Computed values

formula	case	method	remark	reaction enthalpy at 298 K [kJ/mol]
gas-phase ligand exchange Ru(Me-amd)2(CO)2 + BCl3 → Ru(Me-amd)Cl(CO)2 + BCl2N(C(CH3)(NCH3))(CH3)	Me-amd: N,N'-dimethylacetamidinate	r2SCAN-D4//ωB97X-D3(BJ) (ωB97X-V for some structures)	not checked against measurements	-24.4